wurtzite AlN (space group P63mc), Ca on Al's site next to a vacancy of N, charge +1, spin 1/2, about Cs symmetry, nucleus: Al with 4 N at 1.85 to 1.91 Å, 2.94 Å from the atom with the most spin, mean of 2 alike
functional: HSE06
remark: the isotropic part lacks core polarization
smallest-magnitude principal value of the ²⁷Al hyperfine tensor: 8.64 MHz
principal ²⁷Al hyperfine coupling of second-largest magnitude: 8.73 MHz
aluminum-27 A-tensor principal value with the largest magnitude: 11.0 MHz